DFT results

optB88-vdW//rev-vdW-DF2 run on reaction Ru(EtCp)(dmpd)* → Ru(EtCp)* + dmpd* on Ru(10-15) precovered with 11.8 H per nm², 1.69 nm² cell, dmpd: 2,4-dimethylpentadienyl (remark: the same calculation in rev-vdW-DF2 missed its lab check on clean surfaces' barriers) finished: activation barrier relative to the adsorbed reactant = 0.45 eV, TS energy vs. gas-phase reactant = -2.31 eV, change in transition-state energy from the clean surface, with both energies relative to the gas = 1.28 eV